(101) surface of α-cristobalite SiO₂ with a single-silanol density of 4.9 nm⁻², etch step (*O)SiF(CH3)2 + H2O(g) → *OH + SiF(CH3)2(OH)(g) (H2O breaking the last Si-O back bond), 1.63 nm² supercell; transition-state theory on HSE06-D3(BJ)//r2SCAN+rVV10 with a CCSD(T) cluster correction (remark: r2SCAN+rVV10 missed its lab check on barriers); base-10 logarithm of the reaction rate in s⁻¹ per unoccupied site, starting from the gaseous reactant at 1 Torr and 25 °C: -16.9; base-10 logarithm of the reaction rate in s⁻¹ per unoccupied site, starting from the gaseous reactant at 1 Torr and 250 °C: -8.9; base-10 logarithm of the reaction rate in s⁻¹ per unoccupied site, starting from the gaseous reactant at 1 Torr and 600 °C: -4.6; log10 k (k in s⁻¹, reaction from the adsorbed state, 25 °C): -16.2; log10 k (k in s⁻¹, reaction from the adsorbed state, 250 °C): -4.1; log10 k (k in s⁻¹, reaction from the adsorbed state, 600 °C): 2.3